Calculated properties

With RPA+ on HSE06's orbitals, we obtain for interstitial Al (Al$_{i}$) diffusion in monoclinic hafnia (3+ charge state) (remark: this method missed its lab check) a hopping barrier within the (1 0 0) plane of 2.58 eV.

Calculations on interstitial Si (Si$_{i}$) diffusion in monoclinic zirconium dioxide (4+ charge state) with HSE06 hybrid DFT (remark: this method missed its lab check) yield a hopping barrier within the (1 0 0) plane of 2.37 eV.